DFT results

LuBiTeO6 (P212121)
functional: r2SCAN
modulus of rigidity (G): 55.3 GPa
elastic modulus (E): 146 GPa

Sr2Al2TiGeO6(BO3)2 (P-3)
functional: r2SCAN
modulus of rigidity (G): 55 GPa
elastic modulus (E): 142 GPa

Cu1 Pt1 Rh1 Sn2 Zr2 (R3m)
functional: r²SCAN+rVV10
modulus of rigidity (G): 45 GPa
elastic modulus (E): 124 GPa

B2 Ca1 O4 (P21)
functional: r2SCAN
modulus of rigidity (G): 111 GPa
elastic modulus (E): 274 GPa

Ir3 Mg1 Nb1 Sb3 V1 (Cm)
functional: r2SCAN
modulus of rigidity (G): 69 GPa
elastic modulus (E): 180 GPa

CaZn2Sb2 (P-3m1)
functional: r²SCAN+rVV10
modulus of rigidity (G): 18 GPa
elastic modulus (E): 49 GPa

Si4 Sn1 (R-3m)
functional: r2SCAN
modulus of rigidity (G): 54 GPa
elastic modulus (E): 133 GPa

LaPd2O3 (Pmmn)
functional: r2SCAN
modulus of rigidity (G): 27 GPa
elastic modulus (E): 74 GPa